Computed values

1. intermetallic TaNbCo₃Ga in P6̄m2: PBE calculated bandgap 0.00 eV
2. ZnGeSe₂ in R3̄m: PBEsol calculated bandgap 0.00 eV
3. NiAs-type CoAs: PBEsol D(E) averaged from about 0.2 eV below to about 0.2 eV above EF 0.623 states/eV per atom, mean Fermi velocity ⟨vF⟩ 4.869 10⁵ m/s, Hill-averaged shear modulus GH 83.56 GPa, VRH Young's modulus 217.9 GPa, relative total energy (Pnma phase taken as zero) 38.39 meV/atom, polycrystalline Poisson's ratio ν (Hill average) 0.304
4. wurtzite SiGe in P6₃mc: PW91 calculated Eg (direct) 0.368 eV
5. Sn₂CuSbF₈ in P4mm: PBE electron effective mass m* 1.89 m_e
6. monoclinic Ag₂Te, [010], [100] shear strain component = +1.5%: r2SCAN nearest-neighbor distance averaged over all atoms 2.864 Å, distance from tellurium to the closest atom in its first coordination shell 2.868 Å, longest Te–neighbour distance in the first coordination sphere 3.213 Å
7. Ba2Mn3As2O2 in I-4m2: PBE (remark: doubtful) spin polarisation of the electronic states near the Fermi level -41.85 %
8. SnO (tin oxide) in Cmc2₁: LDA harmonic average of the effective mass of holes over crystal directions 0.896 m_e
9. PtSe₂ (platinum selenide), nanosheet, in-plane εxx = εyy = +1.5%: PET-OMat-S (machine-learned potential) strain energy per atom 4.566 meV/atom, mean in-plane 2D stress (positive = tensile) 1.153 N/m
10. NiCoB in Fmmm: PET-OMat-S (machine-learned potential) bulk modulus B0 260 GPa
11. hcp Rh, external pressure of 4.5 GPa: PET-OMat-S (machine-learned potential) (remark: without LO-TO splitting) highest-frequency Γ mode without LO–TO splitting 245 cm^-1
12. GeSi₃O₈ in Immm, -1.5% isotropic strain within the (001) plane: PBEsol a 5.390 Å, cell parameter along the b axis 5.900 Å, c-axis lattice parameter 6.066 Å, ρ 4.904 g/cm³, nearest-neighbor distance averaged over all atoms 1.763 Å, distance from germanium to the closest atom in its first coordination shell 1.834 Å
13. Ga3AlO6 in Cm: PBEsol distance from gallium to the closest atom in its first coordination shell 1.826 Å, longest Ga–neighbour distance in the first coordination sphere 2.091 Å
14. NaLiCu₂Te₂ (sodium lithium copper telluride) in P3̄m1: LDA (remark: doubtful: it includes the strain energy of another functional's geometry) formation energy -0.43 eV/atom
15. ZrSiO₄ in P2: r2SCAN (remark: doubtful: it includes the strain energy of another functional's geometry) formation energy -3.25 eV/atom [experiment: ZrSiO4 (zircon, I41/amd): formation enthalpy = -2033.4 kJ/mol]
16. Si3C2Ge in P3m1, at 3 GPa: rev-vdW-DF2 volume strain εV -3.284 %